DFT results

LaCu₃Ge₂ in P6₃/mmc / MACE-MPA-0 (machine-learned potential) / formation energy: -0.36 eV per atom
Sc₅Co₄Cu in P4/mmm / SevenNet-l3i5 (machine-learned potential) / formation energy: -0.39 eV per atom
ordered BaSrSi₀.₂₅Ge₀.₇₅ in P-43m / HSE / formation energy: -0.50 eV per atom
Ir₃Rh₃Pt₂Al₈ in Fmm2 / AM05 (remark: doubtful: it includes the strain energy of another functional's geometry) / formation energy: -0.96 eV per atom
NbW₂Mo in F-43m / GGA-PBEsol / formation energy: -0.09 eV per atom
Cd5S3Te2 in Imm2 / LDA (remark: doubtful: it includes the strain energy of another functional's geometry) / formation energy: -0.51 eV per atom
Mg₇In in P-6m2 / GGA-PBEsol / formation energy: -0.04 eV per atom
ordered MoOBr₁.₅Cl₂.₅ in P1 / r2SCAN+rVV10 / formation energy: -1.25 eV per atom
ilmenite-type CuVO₃ in R-3 / r²SCAN / formation energy: -1.96 eV per atom
SrCo₂Ga₂ in P4/nmm / MACE-MPA-0 (machine-learned potential) / formation energy: -0.16 eV per atom
NbRu₃ in I4/mmm / HSE (remark: doubtful: it includes the strain energy of another functional's geometry) / formation energy: -0.12 eV per atom
NbReS₄ in P-1, two-dimensional crystal, thickness 1 layer / rVV10 / formation energy: -0.79 eV per atom
Zr₄AlN₂ in Cmcm / HSE / formation energy: -1.26 eV per atom
Ir₇NiSn₃Ge in Cm / SevenNet-l3i5 (machine-learned potential) / formation energy: -0.05 eV per atom
ordered Hg₀.₂Zn₀.₈S₀.₄Te₀.₆ in Cm / HSE / formation energy: -0.61 eV per atom
La6IrSn2 in P-62m / r2SCAN+SOC (remark: doubtful: it includes the strain energy of another functional's geometry) / formation energy: -0.70 eV per atom
Rb₃TaSe₂Po₂ in Fmm2 / TPSS (remark: doubtful: it includes the strain energy of another functional's geometry) / formation energy: -0.86 eV per atom
Ti₃Co₃NiPtAl₂ in Cm / GAM (remark: doubtful: it includes the strain energy of another functional's geometry) / formation energy: -0.44 eV per atom
Ni₄InSb in Cmcm / GGA-PBEsol / formation energy: -0.20 eV per atom
ScZr2Ni2 in P4/mbm / MS0 (remark: doubtful: it includes the strain energy of another functional's geometry) / formation energy: -0.36 eV per atom
ordered Li₂TlAlSe₁.₅S₂.₅ in P1 / r²SCAN (remark: doubtful: it includes the strain energy of another functional's geometry) / formation energy: -1.09 eV per atom
ordered CdSe₀.₂₅Te₀.₇₅ in Amm2 / GGA-PBEsol / formation energy: -0.41 eV per atom
MgAu2Sn in Fm-3m / MACE-MPA-0 (machine-learned potential) / formation energy: -0.32 eV per atom
MgAgSn in I4/mmm / GGA-PBEsol / formation energy: -0.14 eV per atom
Ga6P2As3Sb in Pmm2 / AM05 / formation energy: -0.31 eV per atom
Nb₄Co₃ in P6/mmm / RPA@r2SCAN / formation energy: -0.11 eV per atom
In₆TaVO₈ in Pmm2 / GGA-PBEsol / formation energy: -1.56 eV per atom
W8Ru in I4/mmm / SCAN+rVV10 (remark: doubtful: it includes the strain energy of another functional's geometry) / formation energy: 0.09 eV per atom
Mg₃Y₃Au₂Ga in P-62m / GGA-PBEsol / formation energy: -0.62 eV per atom
Cd2Ga8Sb8TeS in Pm / r²SCAN / formation energy: -0.30 eV per atom
Ti₂ZrMoTe₈ in P2/m / r2SCAN+rVV10 (remark: not the ground state) / formation energy: -0.70 eV per atom
Ge₃Se₂O₄ in P1 / r²SCAN / formation energy: -1.19 eV per atom